Simulation summary

DFT-r2SCAN run on C1 N2 O2 Y2 (space group No. 194), (0001) facet, terminated by O over Y, from the bulk band edges finished: ionization potential = 6.20 eV
r²SCAN with HSE06 band edges run on 4H-SiC (space group P63mc), Be on Si's site, site 2b at 1/3 2/3 0.25 (remark: further charges may be stable) finished: unpaired electrons (charge -1) = 1, unpaired electrons (charge -2) = 0.00
DFT-HSE06 run on Mo0.641W0.359S2 (space group R3m), random alloy finished: calculated band gap = 1.48 eV
DFT-r2SCAN run on D023 TiAl3 (space group No. 139), (101) facet, terminated by half a layer of Al over Al, Al and Ti finished: work function = 4.47 eV
DFT-HSE06 run on Cs2 Ge1 Se3 (space group No. 12), (11-1) facet, terminated by Cs over Se, from the bulk band edges finished: electron affinity = 2.13 eV
DFT-r2SCAN run on YCu4In (space group F-43m), (111) surface, ending in 3 Cu over Y finished: work function = 4.92 eV
r²SCAN+rVV10 with HSE06 band edges run on P2 S6 Sb1 Tl1 (space group No. 4), chlorine replacing sulfur (ClS), at (0.33, 0.42, 0.0) on Wyckoff site 2a, growth optimized to form this defect finished: formation energy with Fermi level in mid gap = 0.67 eV
DFT-r2SCAN run on monoclinic LaPO4, (001) facet, terminated by half a layer of O over La finished: filled surface states above valence top = 0.54 eV, tensile surface stress averaged over directions = 1.2 N/m